## pristine copper (111) substrate, surface Cu atom (bonded to 9 Cu, and to Co of the adsorbate; level with the adsorbate-free surface's top heavy atom; one of 3 alike) beside the adsorbed product of the step Co(C5H5)(CO)* → Co(C5H5)* + CO* (earlier: CoCp(CO)2 dissociates at its bond to CO), at a coverage of 1.14/nm²
r2SCAN on r2SCAN+rVV10 geometries results
remark: may be in another magnetic state; the product may have lower forms
Bader charge on Cu in the ground state: -0.08 e
Bader charge on Cu in the core-hole state, including the charge of the hole: 0.41 e